Simulation summary

Ir(111) with 3.9 F per nm² on its terrace, etch step *IrF3 + *F → IrF4(g) (the Ir is an adatom, and takes F from the terrace), 1.02 nm² cell by r²SCAN+rVV10 (remark: a structure isn't fully relaxed) -> Ir-F separation at the saddle point (bond formed in the reaction) 2.15 Å, ω_imag at the TS, lower bound on its absolute value 73 cm⁻¹